Computed values

r2SCAN on r2SCAN+rVV10 geometries predicts that one NH3 molecule in amorphous phase of SiO2 (at one cell's bottleneck, in a ring of 10 Si and 10 O atoms, centred 2.48 Å from the nearest atom of the undisturbed glass, closest contact H to O 2.11 Å) (remark: not checked against measurements; a learned potential made the glass; a lower path may be missing) has an activation energy of permeability (peak of the lowest-barrier path across the glass, gas-phase reference) of 0.27 eV and an overall diffusion barrier along the optimal minimum-energy path (MEP) through the glass, referenced to the lowest-energy site of 0.80 eV.
RPBE gives Ru_6 on clean ZrN(100) (unreacted with the surface) (remark: the same calculation in r2SCAN+rVV10 missed its lab check; the program warned about an electronic state; the flat form isn't level) an energy of the heaped or upright form less the flat-lying form of -0.97 eV.
r2SCAN+rVV10 gives the reaction Hf(C2H5)2* + F* + C2H6(g) → Hf(C2H5)3* + HF(g) at a top Hf atom (originally bonded to already come out onto the surface, 6.3 Å from its site, and has 6 F) on F-covered monoclinic HfO2(-111), 18.3 F atoms/nm² (in a rebuilt form of the surface, 1.31 nm² cell) (remark: not checked against measurements; the surface has many rebuilt forms, and lower ones may exist; the surface is metastable, as it has a lower form) a ligand-uptake reaction energy of 2.61 eV.
r2SCAN ΔSCF on r2SCAN+rVV10 geometries gives a surface Zn atom (bonded to 3 O, and to O of the adsorbate; 1.3 Å below the adsorbate-free surface's top heavy atom) beside intact adsorbed MeOH on hydroxylated wurtzite ZnO(0001), with 5.6 bridging OH per nm² (coverage 0.92 per nm²) (remark: the slab has an unscreened polarization field; a bond of the surface opens) a screening component of the substrate-referenced zinc 2p3/2 binding-energy shift of 0.20 eV.
r2SCAN+rVV10//rev-vdW-DF2 predicts that CH3C(O)O adsorbed on Ru(0001) (remark: the same calculation in rev-vdW-DF2 missed its lab check) has a ΔE_form with CH4, H2O and H2 gases as the energy reference of 1.04 eV.
r2SCAN on HSE06 geometries predicts that an oxygen self-interstitial in ferroelectric orthorhombic hafnium oxide (charge +1, spin 1/2, about C1 symmetry, nucleus: Hf with 7 O at 2.03 to 2.25 Å, 4.56 Å from the atom with the most spin) (remark: this charge is never the stable one; the electron may be partly the host's own) has a Voronoi atomic spin population ρ of 0.002 electrons.
LAK on r2SCAN geometries predicts that an O atom (bonded to 2 Ga and 1 Zn at 1.84 to 1.96 Å) in Ga-Zn-O in the amorphous phase (Ga:Zn at. ratio 2:1) (defect-free, quenched sample 1) (remark: such values missed their lab check; a learned potential made the glass) has an oxygen-17 quadrupolar coupling C_Q of 5.59 MHz.
RPBE on r2SCAN geometries gives a substitutional hafnium impurity at the titanium site in titanium disilicide [Fddd] (rich limits set by the pure elements or spontaneous vacancies, ignoring other compounds) (remark: not checked against measurements) a solution energy of Hf under Ti-rich conditions, relative to bulk Hf of 0.35 eV and a solution energy of Hf under Si-rich conditions, relative to bulk Hf of -1.19 eV.
r2SCAN gives a Ga atom (neighbours O at 1.86, 1.89, 1.94, 2.07 and 2.08 Å; nearest metal Ga at 3.05 Å; 2.65 Å from the defect) at interstitial H (charge +1; as a hydroxyl; nearest metals Ga at 2.4 Å, Ga at 2.7 Å, Zn at 2.7 Å, Ga at 2.8 Å and Ga at 3.2 Å) in InGaZnO4 (amorphous) (remark: such values missed their lab check; a learned potential made the glass; includes a lasting rearrangement of the glass; the sign means little, as η is near 1) a quadrupole interaction constant C_Q of the ⁷¹Ga nucleus of 30.4 MHz and a quadrupole asymmetry parameter η of 0.92.
r2SCAN predicts that the (110) surface of magnesium oxide [Fm-3m] (16.3 Å slab, with a stepped cut in a cell of 4.20 × 5.93 Å, for the O atom 1.45 Å below the outermost atom) has a q_Bader of -1.66 e and a d_min(O-Mg) of 1.974 angstrom.
RPBE//rev-vdW-DF2 predicts that BBr3 on Mo(111) (remark: the same calculation in rev-vdW-DF2 missed its lab check; some starts fell apart, so it may be short-lived) has an adsorption energy ΔE_ads (exothermic negative) of -1.93 eV and a ΔE_form with HBr, BH3 and H2 gases as the energy reference of -3.77 eV.
optB88-vdW//rev-vdW-DF2 predicts that the reaction cyclo[C(C)CHCHCHCH]* + O* → cyclo[C(C)CCHCHCH]* + OH* on Ir(211) (remark: the same calculation in rev-vdW-DF2 missed its lab check; the barrier may be too low, as DFT didn't follow the whole path) has an activation barrier with respect to the separately adsorbed reactants of 1.66 eV.
RPBE gives a pair made of a substitutional carbon impurity at the sulfur site and a sulfur monovacancy in 2H-molybdenum disulfide [P63/mmc] (2H polytype, at the measured lattice, charge -2, C3v symmetry) an average C–Mo bond length over 3 bonds to the defect C of 1.975 angstrom.
r2SCAN with HSE06 band edges predicts that a substitutional fluorine impurity at the carbon site in boron carbide [Cm] (on the 2a site with 4 B neighbours at a mean 1.56 Å) has a zero-phonon line (ZPL) for electron capture at q = +1 of 1.95 eV, a structural relaxation energy after a defect of charge +1 captures an electron of 1.31 eV, an average phonon energy for electron capture in charge state +1 of 39 meV, a lower bound on the Huang–Rhys factor S for electron capture in charge state +1 of 33.2 and a configuration-coordinate crossing-point barrier for electron capture by the +1 charge state of 0.08 eV.
HSE06 on r2SCAN geometries predicts that an O atom (bonded to 1 In and 2 Zn at 1.88 to 2.08 Å) in a-In–Ga–Zn–O with cation ratio In:Ga:Zn = 1:1:2 (defect-free, quenched sample 3) (remark: such values missed their lab check; a learned potential made the glass) has an oxygen-17 quadrupolar coupling C_Q of 4.58 MHz.
r2SCAN gives an In atom (bonded to 6 O; 3.80 Å from the defect) at an O vacancy (charge +2; the missing O was bonded to 3 In and 1 Zn; nearest metals Zn at 2.1 Å, In at 2.2 Å, In at 2.5 Å, In at 2.7 Å and Zn at 3.4 Å) in In-Zn-O in the amorphous phase (In:Zn at. ratio 1:1) (remark: such values missed their lab check, which had only other elements; a learned potential made the glass) a ¹¹⁵In NMR quadrupolar coupling parameter C_Q of 191 MHz and a quadrupole asymmetry parameter η of 0.12.